Task: estimate the r²SCAN result for AlHoB4 [Cmmm, no. 65].
Answer: electron-phonon resistivity at 300 K 10.9 uOhm cm

Q: What does r²SCAN give for ordered Li3Sn0.5Ge0.5 [P4/mmm, no. 123]?
A: The electron-phonon resistivity at 300 K is 17.2 uOhm cm.